## bare (10-10) surface of AlN, ordered monolayer of the thiol C10H5F17S (R-SH → RS* + H*, R = 1H,1H,2H,2H-perfluorodecyl, H* on a surface anion), coverage 2.16 molecules nm⁻², 1 per surface cell
r²SCAN+rVV10 on rev-vdW-DF2 geometries results
remark: not checked against measurements
grafting energy per molecule from the vapour onto the ungrafted surface (favourable when negative): -4.22 eV

## amorphous 3:1:2 indium-gallium-zinc oxide, In atom (bonded to 5 O; 3.62 Å from the defect) at an O vacancy (charge +2; the missing O was bonded to 2 In and 1 Zn; nearest metals Zn at 2.2 Å, In at 2.3 Å, In at 2.4 Å, Zn at 2.7 Å and In at 3.0 Å)
r2SCAN results
remark: such values missed their lab check, which had only other elements; a learned potential made the glass; includes a lasting rearrangement of the glass
¹¹⁵In quadrupolar coupling constant C_Q: -113 MHz
quadrupolar asymmetry parameter η_Q: 0.83

## substitutional Cl at the O site in a-InGaZnO with In:Ga:Zn = 1:2:1, averaged over sites
HISS results
remark: a learned potential made the glass; not checked against measurements; a lower hop is often missed; one hop doesn't show how mobile it is
minimum Cl jump barrier, charge state +1: 2.24 eV

## organosilicate glass (SiCOH) with one methyl group to each Si (modelled as Si22C22O33H66), reaction Si-O + CH3OH → Si-OCH3 + H-O of one molecule with one Si-O bond, at one 1.63 Å bond picked for a low product, with the attacked Si bonded to 4 O, and the leaving O to 2 Si at an angle of 128° to the bond, before the molecule comes
r²SCAN+rVV10 results
remark: the glass is a bond-switching model
partial charge of the attacked silicon from Bader analysis: 3.26 e
AIM charge on the departing oxygen atom: -1.64 e

## α-quartz SiO2 in P3221, C on Si's site next to a vacancy of O, net spin 0 μB at charge -2 and 1 μB at charge -3, in a metastable form at charge -2
DD-r²SCAN results
remark: it has rearranged away from the named sites; an unsure charge correction; one vibration describes it poorly; such values missed their lab check
Huang–Rhys factor in charge state -2, starting from the geometry of charge state -3: 62
effective mode energy in charge state -2, one-dimensional -2/-3 configuration coordinate: 40 meV
effective mode energy in charge state -3, one-dimensional -2/-3 configuration coordinate: 20 meV

## hexagonal La2O3 in P-3m1, Al on La's site next to a vacancy of O, charge +1, spin 1/2, on the O site with 6 La at a mean 2.73 Å, about Cs symmetry, nucleus: La with 7 O at 2.35 to 2.77 Å, 3.82 Å from the atom with the most spin, mean of 2 alike
PBEsol on HSE06 geometries results
Voronoi atomic spin population ρ: 0.002 electrons

## gas-phase dissociative ionization e⁻ + CrCp(CO)2(NO) → Cr(CO)2(NO) + Cp⁺ + 2 e⁻
r²SCAN-D4//ωB97X-D3(BJ) results
remark: not checked against measurements; the double hybrid and the other functionals disagree
0 K thermochemical limit for the reaction: 13.01 eV

## wurtzite BeO in P6₃mc, Li dopant on a Be site complexed with a vacancy on the Be sublattice, most favourable atomic arrangement for each defect charge
DD-r²SCAN results
remark: not checked against measurements
(0/-1) defect level above the top of the valence band: 2.71 eV
rate of change with pressure of E_T − E_V for the (0/-1) level: 0 meV/GPa
rate of change with pressure of E_C − E_T for the (0/-1) level: 51 meV/GPa

## dissociation step *SiH₃N(CH₃)₂ → *N(CH₃)₂ + *SiH₃ on the (111) facet of Mo
rev-vdW-DF2 results
remark: not checked against measurements
reaction energy with each species adsorbed separately: -1.42 eV

## FE PbZr₀.₅Ti₀.₅O₃ (tetragonal, P4mm, (001) orientation) contacted on both sides by TiC(001) electrodes shorted together, 16 cation planes thick, ending in (Zr,Ti)O2 below and PbO above, ordered alloy, rock-salt TiC strained to fit the film, abrupt single-domain model, polarized toward the top interface
r²SCAN+rVV10 results
remark: not checked against measurements; the electrode is strained by up to 7.7%; carriers spilled into the film in r2SCAN+rVV10, so barriers and fields reflect a pinned band edge, not the interface
zero-field out-of-plane polarisation of the structure at the centre of the film: 75.8 μC/cm2
dielectric displacement at the film centre: 73.8 μC/cm2

## Ga_i at the a-SiO₂/a-InGaZnO₄ interface (model no. 2), 0.5 Å into the amorphous InGaZnO4 from interface 2, bonded to 5 O at charge +3, bonded to 1 In + 3 O at charge +1, Fermi level at the VBM of amorphous InGaZnO4, against α-Ga
HISS results
remark: one site in one model; includes a wider rearrangement of the stack; the defect moves or rebonds away from this site; not converged with the cell's size; a hybrid's energy for a metal is a doubtful reference; not checked against measurements
ΔE_f, charge state +2: -5.48 eV

## Sc,V-codoped polar orthorhombic HfO₂ (Pca2₁) with 3.12% Sc and 3.12% V on the cation sites, σ = 0, Hf₃₀ScVO₆₄ SQS (one configuration), monodomain, direction 1 = longest axis, direction 3 = +P defined from the fluorite structure
r2SCAN results
remark: not checked against measurements
piezoelectric strain coefficient d33: -1.6 pm/V
piezoelectric strain coefficient d31: -7.2 pm/V
piezoelectric strain coefficient d32: -1.7 pm/V
piezoelectric strain coefficient d15: -6.7 pm/V
piezoelectric strain coefficient d24: 6.6 pm/V
thin-film piezoelectric coefficient d33,f along c, substrate-clamped: -3.76 pm/V

## GaN, Cr dopant on a Ga site, charge -1, spin 2, about C3v symmetry, nucleus: Ga with 4 N at 1.91 to 1.96 Å, 3.19 Å from the atom with the most spin, mean of 3 alike
HSE06 results
remark: the isotropic part lacks core polarization
⁶⁹Ga principal hyperfine coupling constant (smallest in magnitude): 6.38 MHz
intermediate-magnitude principal value of the ⁶⁹Ga hyperfine tensor: 6.55 MHz
gallium-69 hyperfine parameter along the principal axis of strongest coupling: 8.34 MHz

## carbon interstitial near the interface of nitrided SiO₂ on polar 4H-SiC surfaces, 0.6 Å into the amorphous SiO2 from interface 2, the C face, (000-1), of 4H-SiC against nitrided SiO2, bonded to 2 C at charge +2, bonded to 1 C + 3 Si at charge -2
r2SCAN results
remark: one site in one model; one charge is only metastable; includes a wider rearrangement of the stack; its depth differs with its charge; the same calculation in HSE06 missed its lab check
E(-1/-2) − E_V in terms of the 4H-SiC valence band edge: 3.96 eV

## diamond cubic Si in Fd-3m, Bi on Si's site, charge 0, spin 1/2, about Td symmetry, nucleus: Bi with 4 Si at 2.63 Å, part of the defect, 2.63 Å from the atom with the most spin
PBEsol on HSE06 geometries results
remark: the cell is far too small for this state
Voronoi atomic spin population ρ: 0.014 electrons

## pre-reactive complex of the gas-phase protonolysis reaction WO₂Cl₂ + (CH₃)₂NNH₂ -> WO₂(CH₃N(CH₃)NH)Cl + HCl, singlet spin state
ωB97X-D3(BJ) results
scissile W–Cl bond distance: 2.35 Å
W-Cl MBO (bond broken on reaction): 0.91
scissile H–N bond distance: 1.02 Å
H-N MBO (bond broken on reaction): 0.97
separation of the tungsten and nitrogen atoms between which the reaction forms a bond: 2.30 Å
tungsten-nitrogen bond order from Mayer analysis for the bond that the reaction forms: 0.51

## Mo5Si3 in I4/mcm, W5Si3-type structure, in shear on (010) along [001], other stresses relaxed
PBEsol results
true (Cauchy) shear stress when sheared by 21%: 16.7 GPa
true (Cauchy) shear stress when sheared by 24.5%: 16.8 GPa
true (Cauchy) shear stress when sheared by 28%: 16.5 GPa
true (Cauchy) shear stress when sheared by 31.5%: 14.0 GPa

## anion-substituted t-phase ZrO₂ (P42/nmc) with 1.56% N and 1.56% Cl on anion sites, unstrained Zr₃₂O₆₂NCl supercell
r²SCAN+rVV10 results
remark: not checked against measurements; the tetragonal cell is distorted, and is tetragonal only on average
one third of the trace of the optical dielectric tensor: 5.13

## splitting of surface-bound Ta(CH₃O)₂(NH₂) into surface-bound Ta(CH₃O)₂ and NH₂ on the nitrogen-terminated (10-11) face of the epsilon phase of TaN
rev-vdW-DF2 results
Ta–N distance in the transition state, breaking bond: 3.42 Å
absolute value of the transition-state imaginary frequency, frozen slab: 131 cm⁻¹
net adsorbate charge at the transition state from Bader analysis: -0.01 e
zero-point energy contribution to the forward activation barrier: -0.07 eV

## amorphous In-Ga oxide (In:Ga = 1:2), Ga atom (bonded to 5 O; 2.35 Å from the defect) at interstitial H (charge +1; as a hydroxyl; nearest metals Ga at 2.3 Å, Ga at 2.4 Å, In at 2.8 Å, Ga at 3.0 Å and Ga at 3.0 Å)
r2SCAN results
remark: such values missed their lab check; a learned potential made the glass
NQCC C_Q for Ga-71: 24.4 MHz
quadrupolar asymmetry parameter η_Q: 0.69

## wurtzite ZnO(0001) fluorinated with 5.6 bridging F nm⁻², etch step *ZnF + HF(g) → *ZnF-F + H (on 1 O), where F is shared with Zn and Zn (HF splitting its H-F bond), initial-state d(Zn–O) = 1.93, 1.93, 1.94 Å, d(Zn–F) = 2.07 Å, 1.08 nm² surface cell
transition-state theory on HSE06-D3(BJ)//r²SCAN+rVV10 results
remark: not checked against measurements; a barrierless path may exist; the polar slab has an unscreened field
log10 of the reaction rate per free site in s⁻¹ from the gas phase at 1 Torr and 250 °C: -0.7
log10 of the reaction rate per free site in s⁻¹ from the gas phase at 1 Torr and 600 °C: 0.7
log₁₀[k(25 °C)/s⁻¹] for reaction from the adsorbed complex: -8.9
log₁₀[k(250 °C)/s⁻¹] for reaction from the adsorbed complex: 0.6
log₁₀[k(600 °C)/s⁻¹] for reaction from the adsorbed complex: 5.6

## HfSiO₄ glass, reaction Si-O + H2S → Si-SH + H-O of one molecule with one Si-O bond, scission of one typical 1.66 Å bond, first shell of attacked Si: 4 O, of departing O: 1 Si + 2 Hf, O-centered angles involving this bond 100° and 101°
rev-vdW-DF2 on r²SCAN+rVV10 geometries results
remark: barely checked against measurements; a learned potential made the glass; probably about 0.2 eV too low, to judge by coupled cluster on molecules; the search is unsure in glasses with a metal; leaves out any barrier to the bond's final parting; a higher saddle may lie on the way
ΔE‡ (relative to the separated gas molecule and glass): 2.03 eV
barrier to reaction from the molecule's energetically most favourable state beside the bond: 1.90 eV

## silylation channel of the gas-phase HfI₄ + Si₂Cl₆ reaction leading to Hf(SiCl₃)I₃ + SiCl₃I
ωB97M-V//ωB97X-D3(BJ) results
remark: not checked against measurements; an atom bridges the metal and another atom in the product
ΔH of reaction at 298 K: 100.1 kJ/mol
reaction Gibbs energy Δ_rG at 100 °C and 1 bar: 89.6 kJ/mol
reaction Gibbs energy Δ_rG at 200 °C and 1 bar: 86.4 kJ/mol
reaction Gibbs energy Δ_rG at 300 °C and 1 bar: 83.1 kJ/mol
reaction Gibbs energy Δ_rG at 400 °C and 1 bar: 79.7 kJ/mol

## free-standing wurtzite (P6_3mc) ZnO(10-10) slab with 6 cation layers, (2×1) surface supercell, unpassivated, 1 Ga_Zn + 1 N_O per 34 Å², dopants in the subsurface (second) cation layer
PBEsol on r²SCAN+rVV10 geometries results
remark: the same calculation in r2SCAN+rVV10 missed its lab check
energy change on moving Ga from the film's middle to the site, negative if favorable: -0.099 eV per Ga